{"compound": "ordered PdSi0.25Ge0.75", "space_group": "Pmm2", "method": "r²SCAN", "E_form [eV atom⁻¹]": 0.37}
{"compound": "MgC12", "system": "freestanding sheet", "method": "r²SCAN", "remark": "doubtful: two programs disagree under PBEsol", "mean Mg-site bond distance (CN = 12) [Å]": 2.353}
{"compound": "NbTi2Sb", "space_group": "Ama2", "system": "-1.5% biaxial strain in the (001) plane", "method": "r²SCAN", "unit-cell edge length a [Å]": 5.158, "lattice constant b [Å]": 7.210, "cell parameter along the c axis [Å]": 7.608, "crystallographic density Dx [g/cm^3]": 7.287, "average distance from each atom to its closest neighbor [Å]": 2.670, "shortest Ti–X distance (X in the first shell) [Å]": 2.579}
{"compound": "CH2ClI", "space_group": "Pna21", "system": "at 4 GPa", "method": "r²SCAN+D3(BJ)", "remark": "without LO-TO splitting", "top zone-centre optical mode [cm⁻¹]": 3223}
{"compound": "PtSnTiTe6", "space_group": "R3", "method": "LDA", "electronic density of states near the Fermi level (within about 0.2 eV) [states/eV per atom]": 0.686}
{"compound": "Zn5Cd2S7", "space_group": "R3m", "method": "MACE-MPA-0 (machine-learned potential)", "bulk modulus B0 [GPa]": 63}
{"compound": "Pb2Cd2S3Se", "space_group": "Pmm2", "method": "PBEsol", "remark": "doubtful", "electron band mass [m_e]": 0.33}
{"compound": "calcium ferrite-type CaAl2O4", "space_group": "Pnma", "system": "at 8 GPa", "method": "r²SCAN", "reciprocal of the direction-averaged inverse hole effective mass [m_e]": 1.370}
{"compound": "MgBeGe2P4", "space_group": "I-4", "system": "on the lattice of BeCdGe2P4", "method": "r²SCAN", "calculated minimum direct energy gap [eV]": 1.646}
{"compound": "Sb2Ga2SSe5", "space_group": "Cm", "method": "ωB97X", "calculated band gap [eV]": 5.07}
{"compound": "Ga4Al2PSb5", "space_group": "P3m1", "method": "PBEsol", "GH [GPa]": 31.21, "Hill-averaged Young's modulus [GPa]": 79.00, "elastic constant C11 [GPa]": 101.7, "elastic constant C12 [GPa]": 38.71, "elastic constant C13 [GPa]": 26.25, "elastic constant C33 [GPa]": 120.3}
{"compound": "Sc4ZrNi5", "space_group": "P4/mmm", "method": "r²SCAN", "V/N [A^3/atom]": 15.8}